Computed values

With harmonic transition-state theory on r²SCAN+rVV10//rev-vdW-DF2, we obtain for the reaction Mo(NH)* → Mo* + NH* on Mo/N-terminated β-Mo2N(001) (remark: the same calculation in rev-vdW-DF2 missed its lab check on barriers; the program warned about an electronic state; the saddle has no imaginary mode on a rigid slab; the barrier may be too low, as DFT didn't follow the whole path) a log10 of the forward rate constant in s⁻¹ (200 °C) of 2.9, a log10 of the forward rate constant in s⁻¹ (300 °C) of 4.5 and a log10 of the forward rate constant in s⁻¹ (400 °C) of 5.6.
With DFT-r2SCAN, we obtain for a Zn atom (bonded to 4 O; 3.42 Å from the defect) at an O vacancy holding one H (charge +1; as H on metal; the missing O was bonded to 1 Ga and 3 Zn; nearest metals Ga at 1.8 Å, Zn at 1.9 Å, Zn at 2.4 Å, Zn at 3.0 Å and Zn at 3.2 Å) in Ga-Zn-O in the amorphous phase (Ga:Zn at. ratio 1:2) (remark: such values missed their lab check; a learned potential made the glass) a quadrupole coupling C_Q of ⁶⁷Zn of 40.9 MHz and a field-gradient asymmetry η of 0.12.
Calculations on a coherent, periodic (111) multilayer of perovskite-phase SrTiO3 and BaTiO3 (2 and 2 cation planes in turn, stress-free, space group Cm, pseudocubic axes a ≤ b ≤ c, single domain at 0 K and fixed strain) with DFT (LDA) (remark: the same calculation in r2SCAN+rVV10 missed its lab check; the cell is polar, so this may be a frozen ferroelectric's response; omits the quantum motion that keeps real SrTiO3 non-polar) yield a lowest principal static permittivity of 122, a middle principal static permittivity of 223 and a highest principal static permittivity of 314.
Calculations on the band of the antisymmetric Si-N stretch of NH bonded to two Si (one mode per cell) at the reacting site after the step N-H* + SiMe2(NMe2)2 → N-SiMe2(NMe2)* + HNMe2 on β-Si3N4(0001) surface terminated with 6.0 NH2 and 6.0 NH per nm² (1.5 nm² cell) with DFT-PBEsol (remark: such values missed their lab check in r2SCAN+rVV10; the product may have lower forms) yield a harmonic wavenumber of 960 cm-1.